crystal	space group	system	theory	¹⁴N principal hyperfine coupling constant (smallest in magnitude) [MHz]	¹⁴N HFC principal value Aii (second largest in magnitude) [MHz]	¹⁴N hyperfine A-tensor eigenvalue with the largest absolute value [MHz]	core-polarization contribution to the ¹⁴N isotropic hyperfine coupling constant [MHz]
β-Si3N4	P6_3/m, hexagonal	Cr replacing Si (Cr_Si), charge -2, spin 2, about Cs symmetry, nucleus: N with 2 Si at 1.64 Å and 1 Cr at 2.00 Å, 2.0 Å from the atom with the most spin, mean of 2 alike	DFT-HSE06	-0.78	-1.23	-1.79	-0.09